When an extra Ga atom in hydrogenated amorphous silicon carbonitride (SiCN:H) with 21% H (charge 0, mean over cells) is calculated with r2SCAN (remark: the glass is a bond-switching model; the guest binds to a flaw of the glass in some cells), the Bader charge of Ga (at the start of migration) is 0.70 e and the strain energy of the glass (at the start of migration) is 0.50 eV.
When a surface Ga atom (bonded to 3 As, and to Cl of the adsorbate; 0.2 Å below the adsorbate-free surface's top heavy atom) beside reacted SiHCl3 (split into Cl2HSi (on As) and Cl (on Ga)) on bare, unpassivated (110) GaAs (areal coverage of 0.74 per square nanometer) is calculated with r2SCAN on r2SCAN+rVV10 geometries (remark: other products may be lower), the Bader charge of Ga (ground state) is 0.95 e and the Bader charge of Ga (with the core hole, counting its charge) is 0.95 e.
We ran r2SCAN on Ga on Ir's site in IrO2 (P42/mnm) and found that its Bader charge of Ga is 2.04 e, its magnetic moment of Ga is 0 μB, its relaxation volume is -2.1 Å³ and its shortest Ga-O distance is 1.96 Å.
When a complex of substitutional Zn on the Ga site and substitutional N on the O site in beta-gallium oxide (C2/m) (net charge 0, O and Ga sites with O–Ga bond lengths of 1.84–1.94 Å (×3) and 1.84–1.87 Å (×4) respectively) is calculated with r2SCAN, the Bader charge of Ga (one atom 3.9 Å from the defect's centre) is 1.90 e and the Bader charge of O (one atom 4.8 Å from the defect's centre) is -1.29 e.
We ran r2SCAN on r2SCAN+rVV10 geometries on a Ga atom (bonded to 3 Cl, and to O of the surface) of intact adsorbed GaCl3 on hydroxylated monoclinic HfO2(-111), with 2.3 terminal OH and 2.3 bridging OH per nm² (coverage 0.76 per nm²) and found that its Bader charge of Ga (ground state) is 1.71 e, its Bader charge of Ga (with the core hole, counting its charge) is 2.02 e and its adsorbate's gain of Bader electrons with the core hole (which overstates the charge transfer) is 0.23.
We ran r2SCAN+rVV10 on one Ga atom on free-standing monolayer 1H-WSe2 with two neighbouring empty Se columns (where it lands) and found that its Bader charge of Ga is 0.36 e, its Hirshfeld moment of Ga is 0.01 μB, its net spin moment is 1 μB and its shortest Ga-W distance is 3.00 Å.
When substitutional Os on the Ga site in α-gallium nitride (charge +1, atom: Ga with 4 N at 1.93 to 1.98 Å, 3.2 Å from the defect) is calculated with r2SCAN, the Bader charge of Ga (ground state) is 1.61 e and the change in the Bader charge of Ga (from the perfect crystal) is 0.00 e.
When a Ga atom (in a molecule with no bond to the surface; bonded to 3 C) of intact adsorbed GaEt3 on CoSi2(111) without adsorbates, its outer trilayer consisting of one Co plane between two Si planes (areal coverage of 0.91 per square nanometer) is calculated with r2SCAN on r2SCAN+rVV10 geometries (remark: at best metastable, as a reacted form is lower; a charge-transfer final state, so the main line may lie higher), the Bader charge of Ga (with the core hole, counting its charge) is 1.17 e and the adsorbate's gain of Bader electrons with the core hole (which overstates the charge transfer) is 0.67.
We ran r2SCAN on Ga interstitial in a-TiO2 (charge: +3, configurational average over supercells) (remark: a learned potential made the glass) and found that its Bader charge of Ga (at the transition state of migration) is 1.94 e, its net spin moment (at the transition state of migration) is 0.0 μB, its distance from Ga to its nearest atom (at the transition state of migration) is 1.76 Å and its strain energy of the glass (at the transition state of migration) is 5.32 eV.
We ran r2SCAN on Ga on Al's site next to N on O's site in α-Al2O3 (R-3c) (charge +3, atom: Ga with 5 O at 1.82 to 2.12 Å, part of the defect) and found that its Bader charge of Ga (ground state) is 1.93 e.
We ran r2SCAN on Ga on Si's site in TiSi2 (Cmcm) (the lowest of the inequivalent sites) and found that its Bader charge of Ga is -0.20 e, its magnetic moment of Ga is 0 μB, its relaxation volume is 2.1 Å³, its shortest Ga-Si distance is 2.53 Å and its shortest Ga-Ti distance is 2.70 Å.
When vacancy-mediated migration of Ga in Re (rhenium) (P63/mmc) (occupying the Re lattice site, associated with a missing Re atom) is calculated with r2SCAN, the Bader charge of Ga (in the lowest state) is 0.13 e, the magnetic moment of Ga (in the lowest state) is 0 μB, the relaxation volume (in the lowest state) is -5.0 Å³ and the shortest Ga-Re distance (in the lowest state) is 2.70 Å.
We ran r2SCAN on Ga on Si's site next to interstitial F in 4H-SiC (P63mc) (4H polytype, charge 0, on the Si site with 4 C at 1.89 to 1.90 Å, atom: Ga with 1 F at 1.83 Å, 3 C at 1.91 to 1.96 Å and 1 Si at 2.64 Å, part of the defect) and found that its Bader charge of Ga (ground state) is 1.36 e.
We ran r2SCAN on r2SCAN+rVV10 geometries on a Ga atom (in C4H10Ga; bonded to 2 C, and to 2 O of the surface) of the adsorbed product of the step O-H* + GaEt3 → O-GaEt2* + C2H6 on hydroxylated rutile SnO2(110), with 4.7 terminal OH and 4.7 bridging OH per nm² (coverage 0.78 per nm²) (remark: the product may have lower forms) and found that its Bader charge of Ga (ground state) is 1.46 e, its Bader charge of Ga (with the core hole, counting its charge) is 1.75 e and its adsorbate's gain of Bader electrons with the core hole (which overstates the charge transfer) is 0.25.
When Ga migration by the interstitial mechanism in ZrN (Fm-3m) is calculated with r2SCAN, the Bader charge of Ga (in the lowest state) is -0.92 e, the magnetic moment of Ga (in the lowest state) is 0 μB, the relaxation volume (in the lowest state) is 23.9 Å³ and the shortest Ga-N distance (in the lowest state) is 1.85 Å.
We ran r2SCAN on substitutional Ga on the Hf site in HfN (hafnium nitride) (Fm-3m) and found that its Bader charge of Ga is 1.59 e, its magnetic moment of Ga is 0 μB, its relaxation volume is -2.2 Å³ and its shortest Ga-N distance is 2.19 Å.
We ran r2SCAN on Ga on Hf's site next to a vacancy of O in HfZrO4 (Pc) (polar orthorhombic phase, Hf and Zr in alternate (001) planes, charge -3, on the O site with 2 Hf at 2.04 to 2.14 Å and 1 Zr at 2.17 Å, atom: Ga with 2 O at 1.99 to 2.05 Å, 1 Hf at 2.81 Å and 1 Zr at 2.90 Å, part of the defect) and found that its Bader charge of Ga (ground state) is 0.32 e.